Computed values

Calculations on orthorhombic In3PAs2 (space group C222_1) with SevenNet-0 (machine-learned potential) yield a formation energy of -0.22 eV/atom. Calculations on the (110) surface of ScTaRu2 (space group Fm-3m) (11.1 Å film) with r2SCAN+SOC yield a work function of 4.32 eV.